formula	symmetry	system	theory	remark	result
the Al-terminated θ-CuAl2(110) / 4 atomic planes of W2N (fcc metal with ordered N in half of its octahedral holes)(001) / Al-terminated θ-CuAl2(110) junction	-	listed from the bottom up, matched at 5:6:5 surface cells, strained by up to 3.7%, each crystal's close-packed rows turned from the last one's by 16° then 16°	LAK + Landauer transport	the same calculation in r2SCAN missed its lab check on sharp joins of pure metals; an idealized interface; may not be converged; a lower structure may exist	specific resistance 3.84 fΩ m²; average electron reflection coefficient 77.0 %; Landauer conductance per unit area 0.2009 ×10¹⁵ S/m²
4-layer stack of InSe in AbbA CaaC AccA CbbC stacking	-	stacking notation starts at the bottom, capitals mark anions	r²SCAN+rVV10	not checked against measurements	ΔV (electrostatic potential averaged over atomic sites, layer 2 − layer 1, counted from the bottom) 15.3 mV; transferred electron density Δn from layer 1 (lower) to layer 2 (upper) -0.43 ×10¹² cm⁻²; ΔV (electrostatic potential averaged over atomic sites, layer 3 − layer 2, counted from the bottom) 0.0 mV; transferred electron density Δn from layer 2 (lower) to layer 3 (upper) 0.00 ×10¹² cm⁻²; ΔV (electrostatic potential averaged over atomic sites, layer 4 − layer 3, counted from the bottom) -15.2 mV; transferred electron density Δn from layer 3 (lower) to layer 4 (upper) 0.43 ×10¹² cm⁻²
bare Ru(0001)	-	surface Ru atom (bonded to H and 9 Ru, and to As of the adsorbate; 0.1 Å above the adsorbate-free surface's top heavy atom; one of 3 alike) beside reacted AsH3 (split into As (on Ru) and 3 × H (on Ru)), coverage 0.99 per nm²	r²SCAN ΔSCF on r²SCAN+rVV10 geometries	its lab check passed, but had no case like this; other products may be lower	Ru 3d5/2 core-level binding energy relative to E$_F$ (calibrated against one experimental peak) 279.72 eV; Ru 3d5/2 binding energy shift relative to the substrate peak -0.28 eV; initial-state contribution to the Ru 3d5/2 core-level shift relative to the substrate peak -0.26 eV; final-state component of the Ru 3d5/2 CLS (referenced to the substrate line) -0.02 eV
otherwise clean Si0.5Ge0.5(001)-2×1, strained to the lattice of Si (−2.0%)	-	reaction Cl* + H* → HCl(g) (recombinative desorption) at neighbouring atoms of two dimers in one row (Si-Cl and Si-H), 2.36 nm² cell	transition-state theory on rev-vdW-DF2//r²SCAN+rVV10	r2SCAN+rVV10 missed its lab check on barriers; one random arrangement of the alloy; the products lie above the transition state; the saddle may be that of another motion	decadic logarithm of the kinetic constant for passing over the barrier, k in s⁻¹, at 400 °C -1.3; decadic logarithm of the kinetic constant for passing over the barrier, k in s⁻¹, at 600 °C 2.3; decadic logarithm of the kinetic constant for passing over the barrier, k in s⁻¹, at 800 °C 4.6; decadic logarithm of the kinetic constant for passing over the barrier, k in s⁻¹, at 1000 °C 6.1
slab model of the orthorhombic Pca21 HfO$_2$ (111) surface (free-standing, 5 cation layers)	-	polar along c, each face carrying 6 H$_2$O per 45 Å² surface cell	r²SCAN+rVV10	not checked against measurements	mean distance from OH to its 2 neighboring cations at the surface with negative polarization charge 2.13 Å; mean atoms-in-molecules (AIM) charge of OH shared by 2 cations on the negatively poled face -0.68 e; mean Bader charge of H2O bound to no cations (at the polarization's negative face) 0.00 e; mean bond distance of H$_2$O with 1 neighboring cation at the surface with negative polarization charge 2.21 Å; mean atoms-in-molecules (AIM) charge of H$_2$O linked to 1 cation on the negatively poled face 0.01 e
hydroxylated (101) surface of α-cristobalite SiO$_2$, 4.9 OH nm⁻², all single silanols	-	reaction O-Hf(C5H5)(NMe2)2* + O3 → O-Hf(NMe2)2(C5H5O3)* (oxidant's insertion; following O-H* + HfCp(NMe2)3 → O-Hf(C5H5)(NMe2)2* + HNMe2; the grafted Hf is bonded to one O of the surface), cell cross-section 1.63 nm² parallel to the surface	HSE06-D3(BJ)//r²SCAN+rVV10	not checked against measurements; a lower path may exist; a spin crossing wasn't calculated; an electron probably moves on adsorption; its electronic state is in doubt; one determinant describes ozone poorly; the surface has already gained unpaired spins	activation energy from the adsorbed state 0.63 eV
freestanding (001)-oriented film of θ-phase Al$_2$O$_3$ (C2/m, 6 cation layers thick)	-	indexed on a 11.8 × 2.9 × 5.6 Å cell, 2×1 cell, with 1 × (O added as a peroxide) on each face per 34 Å² cell	one-shot HSE06 on r²SCAN+rVV10 orbitals and geometries	not checked against measurements; the k-mesh can miss a band edge	ionization energy averaged over both surfaces 7.75 eV; mean electron affinity of the two faces 2.60 eV; computed energy band gap (counting any surface states) 5.15 eV
vapor-phase ligand metathesis of SiBr$_4$ with AlH(CH$_3$)$_2$ giving SiHBr$_3$ and Al(CH$_3$)$_2$Br	-	-	r²SCAN-D4//ωB97X-D3(BJ)	not checked against measurements	singlet TS enthalpy at 298 K with respect to the isolated reactants (step 2 of 2) -21.2 kJ mol⁻¹
the reaction SiH2OCH(CH2N(CH3)2)(CH3)* → dmap* + SiH2* on Cu(111)	-	dmap: 1-dimethylamino-2-propoxide	RPBE//rev-vdW-DF2	-	intrinsic activation energy of the surface step, from the adsorbed reactant 1.37 eV
Zn/Ti co-substituted wurtzite AlN with cation-site fractions of 4.17% Zn and 4.17% Ti	-	no applied stress, one quasirandom Al$_{44}$Zn$_2$Ti$_2$N$_{48}$ supercell, single-domain homogeneous reversal by way of the h-BN-type structure	r²SCAN+rVV10	-	volume per cation site at the transition state 19.85 Å^3; c/a at the transition state 1.303; computed energy band gap (at the transition state) 2.10 eV
β-Si$_3$N$_4$	-	H interstitial ($\mathrm{H_{i}}$), overall spin moment 0 μB when the defect charge is +1, 1 μB when it is 0, metastable arrangement when it is +1	DFT-r2SCAN	one charge is never the lowest (negative U); this method missed its lab check	(0/+) thermodynamic transition level above the valence band edge 2.80 eV; (0/+) thermodynamic transition level below the conduction band edge 2.19 eV
Ru2Al3	I4/mmm	antisite disorder, long-range order parameter 0.75, where 1 is ordered and 0 random	DFT-PBEsol	-	ρ 6.84 g cm⁻³; volume change relative to the perfect crystal with the same number of lattice sites (uncertainty at least 0.5 percentage points) 2.0 %
the hcp Ru(0001) / 4 atomic planes of W2N (fcc metal with ordered N in half of its octahedral holes)(001) / hcp Ru(0001) junction	-	listed from the bottom up, matched at 15:5:15 surface cells, strained by up to 2.4%, each crystal's close-packed rows turned from the last one's by 4° then 4°	DFT-r2SCAN	an idealized interface; a layer is distorted or partly rebuilt; a lower structure may exist	interlayer gap between the W$_2$N and the upper Ru 2.34 Å; nearest-neighbor N-Ru distance (shortest) across the upper W$_2$N/Ru interface 2.27 Å; nearest-neighbor W-Ru distance (shortest) across the upper W$_2$N/Ru interface 2.42 Å
TiN(111), with a full layer of F in the places of the next N	-	HfCl4 adsorbed, 0.93 nm² cell, gas at 10 Pa	transition-state theory on optB88-vdW//r²SCAN+rVV10	not checked against measurements	log₁₀ of the equilibrium fractional surface coverage of the undissociated molecule at 250 °C, reactions excluded -8.1
4H-SiC(0001), with one H on each top Si atom, after adsorbing 24.4 O per nm²	-	removal of one surface atom as SiH(g), simulation cell with a 0.98 nm² cross-section parallel to the surface	r²SCAN+rVV10	not checked against measurements; a rebuilt layer, which a real surface needn't reach; an upper bound; on the hexagonally stacked one of this polytype's two terraces	ΔE$_{removal}$ at the most favorable site found, with any ligands drawn from the surface 11.20 eV
amorphous In-Ga-Zn oxide (In:Ga:Zn = 5:1:6)	-	O atom (bonded to 1 In and 3 Zn at 1.98 to 2.09 Å), defect-free, quenched sample 3	r²SCAN with semicore states	such values missed their lab check; a learned potential made the glass; the sign means little, as η is near 1	¹⁷O quadrupole coupling constant (C_Q) -2.27 MHz
CH$_3$CH adsorbed on Ni-terminated δ-Ni$_2$Si(100) (axes b < a < c)	-	-	rev-vdW-DF2	this method missed its lab check	formation energy relative to CH$_4$(g) and H$_2$(g) 1.52 eV
bilayer of α-In2Se3-type Ga2Se3 (fourfold side down) in AbBcA BaAcB stacking	-	stacking notation starts at the bottom, capitals mark anions	optB86b-vdW	not checked against measurements; rough, as the gap is nearly or fully closed	electrostatic potential step Δφ across the slab (vacuum above minus below) -2007.0 mV; rigid-layer shear mode frequency 12.6 cm^-1; LB mode frequency (rigid-layer approximation) 22.9 cm^-1
A-La$_2$O$_3$	-	Ni interstitial ($\mathrm{Ni_{i}}$)	r²SCAN with HSE06 band edges	a lower state may be missing	zero-phonon line for electron capture in charge state +2 2.77 eV; reorganization energy for electron capture by the q = +2 defect 1.33 eV; mean phonon energy of the q → q − 1 electron-capture transition with q = +2 44 meV; classical energy barrier to non-radiative electron capture by the defect in charge state +2 0.39 eV; PL band width W(300 K) for electron capture by the +2 state 0.68 eV
molecular N$_2$ at an interstitial site in a-Ga$_2$O$_3$	-	at a void-edge site hosting molecular N$_2$ at q = 0, neither N coordinated to a metal, E$_F$ = E$_C$, N$_2$ gas reference	DFT-r2SCAN	a learned potential made the glass; not checked against measurements; without dispersion; one site in one model	E$_f$ (q = 0) 1.72 eV
the aqueous oxidation of the Ge-H bond of GeH(GeH3)2-H (a cluster model of germanium) by HO2⁻	-	2 further explicit waters, etchant at 1 mol/L, one-step oxidation	B3LYP-D4/C-PCM	this method missed its lab check; B3LYP-D4 and ωB97M-V disagree, so the saddle may be misplaced; ωB97M-V's barriers for Ge and SiGe are far above those from measured etch rates	Gibbs free energy rise ΔG (25 °C, between the two barrier-defining points of ωB97M-V) 109.3 kJ mol⁻¹
bare Mo(110) against SiOCH (modelled by methylated amorphous SiO$_2$ with 2.8 Si-CH$_3$ and 1.4 OH per nm²)	-	initial uptake of tricarbonyl(trimethylenemethane)ruthenium after the inhibitor bis(dimethylamino)dimethylsilane (100 Pa; a layer with a one-molecule gap in each cell wherever it stays, which leaves SiOCH with none), precursor supplied at 10 Pa	transition-state theory on r²SCAN+rVV10 (no better than guessing on published processes)	this method missed its lab check on sticking probabilities; first steps on ideal surfaces, not a film's selectivity; one patch of a glass that a learned potential made; the limits are for a further step that takes 1 s or no time; the slab may have a lower form; this approach missed its lab check on selectivity; uptake on Mo(110) may be too high; uptake on SiOCH may be too low	lower bound on the uptake rate on Mo(110) relative to that on SiOCH at 250 °C, as log10 9.7; lower bound on the uptake rate on Mo(110) relative to that on SiOCH at 350 °C, as log10 8.9; upper bound of log_10(r_Mo(110)/r_SiOCH), r = uptake rate, at 250 °C 11.1; upper bound of log_10(r_Mo(110)/r_SiOCH), r = uptake rate, at 350 °C 12.2
amorphous InGaZnO$_4$	-	O atom (bonded to 1 In and 3 Zn at 1.93 to 2.16 Å), sample 5, generated by quenching, no defect introduced	r²SCAN with semicore states	such values missed their lab check; a learned potential made the glass	¹⁷O quadrupole coupling constant (C_Q) 1.62 MHz
a-InGaZnO (In:Ga:Zn = 1:2:1)	-	O atom (bonded to 2 In and 2 Zn; 3.96 Å from the defect) at an O vacancy (charge 0; the missing O was bonded to 1 In, 2 Ga and 1 Zn; nearest metals Ga at 1.6 Å, In at 1.7 Å, Ga at 2.5 Å, Zn at 2.6 Å and In at 3.8 Å)	LAK on r²SCAN geometries	such values missed their lab check; a learned potential made the glass	¹⁷O quadrupole coupling constant (C_Q) -1.97 MHz
cation–anion codoped Pca2₁ ZrO$_2$ (Y on 6.25% of cation sites, F on 3.12% of anion sites)	-	no applied stress, random alloy modelled by one Zr$_{30}$Y$_2$O$_{62}$F$_2$ SQS, single-domain, axis convention: 1 the longest axis, 3 parallel to P on the fluorite-referenced branch	DFT-PBEsol	not checked against measurements	d$_{33}$ -2.3 pm/V; d$_{31}$ -2.2 pm/V; d$_{32}$ -3.0 pm/V; d$_{15}$ -3.2 pm/V; d$_{24}$ 9.4 pm/V; substrate-clamped piezoelectric response d33,f along c -4.08 pm/V
PbAu$_5$K$_3$	#74	r2SCAN-optimized geometry with lattice parameters a < c < b	LAK	-	ballistic-limit conductance per cross-sectional area, current crossing the (111) plane 0.215 ×10¹⁵ S/m²
antipolar o-Hf$_{0.5}$Zr$_{0.5}$O$_2$ (Pbca) with 6.25% Gd cation substitution compensated by 1.56% vacancies on the O sublattice	-	lattice-matched to the polar phase's (111) plane under +1% biaxial strain, own minimum-energy orientation, cation disorder from a single Hf$_{15}$Zr$_{15}$Gd$_2$O$_{63}$ SQS	DFT-r2SCAN	not checked against measurements	pseudocubic short-axis length 5.073 Å; intermediate pseudocubic lattice constant 5.131 Å; max(a$_{pc}$, b$_{pc}$, c$_{pc}$) 5.288 Å
fluorine incorporated at one Si lattice site 2.5 Å beneath the Si-terminated (112) surface of WSi$_2$ (tetragonal)	-	-	r²SCAN+rVV10 on rescaled rev-vdW-DF2 geometries	the same calculation in rev-vdW-DF2 missed its lab check on pure metals; metastable, as the impurity lies over 1 eV lower away from the site	reaction energy for substituting F for Si, consuming HF(g) and yielding ½ H$_2$(g) and Si(s) 3.33 eV; solute segregation energy (zero at the corresponding site 4.4 Å deep, negative where this site is more stable) -0.15 eV
dissociation of gaseous WH into W and H atoms	-	-	B2GP-PLYP-D3(BJ)//ωB97X-D3(BJ)	not checked against measurements; a ground state's spin is unsure	bond strength (BDE, 0 K) 2.85 eV
lone Sb adatom at a step of Mo(110) whose edge runs along a close-packed row	-	-	transition-state theory on r²SCAN+rVV10	this method missed its lab check on barriers; the slab's magnetism may be an artefact	hopping rate per path for step descent at 25 °C 0.0016 s⁻¹; hopping rate per path for step descent at 100 °C 1.7 s⁻¹; hopping rate per path for step descent at 250 °C 4700 s⁻¹; hopping rate per path for step descent at 400 °C 380000 s⁻¹
the gas-phase dissociation AlMe(OtBu) → Al(OtBu) + CH3	-	-	PBE0-D3(BJ)//ωB97X-D3(BJ)	not checked against measurements	bond strength (BDE, 0 K) 1.46 eV
Si(111), with one Cl on each top Si atom, after adsorbing 6.9 Cl per nm²	-	removal of one surface atom as SiCl4(g), 1.15 nm² cell	r²SCAN+rVV10	not checked against measurements; a rebuilt layer, which a real surface needn't reach; an upper bound	ΔE$_{removal}$ at the most favorable site found, with any ligands drawn from the surface 0.87 eV